Formula; Space group; Case; Method; Result
Zr2Te; #62; -; r2SCAN; "G-modulus 53 GPa; E 137 GPa"
Ti3MoC3; #63; dilute Si impurity; PBEsol; "solution energy of Si on the C site 2.40 eV; C-site substitutional solution enthalpy of Si at solute saturation 3.88 eV; volume change per Si atom substituting for C 11.7 Å³"